| Crystal | Symmetry | System | Method | Remark | Barrier for holes from rutile TiO2 by G0W0 [eV] | Limiting barrier from rutile TiO2 by G0W0 [eV] |
|---|---|---|---|---|---|---|
| LiTm2PS2 | P-3m1, #164 | (0001) surface plane, against: TiO2 | band alignment in G0W0 (on r2SCAN's bands) | 4f levels left out | -3.52 | -3.52 |